IrCu2 (P-62m) by MACE-MPA-0 (machine-learned potential) -> ΔEf 0.24 eV atom⁻¹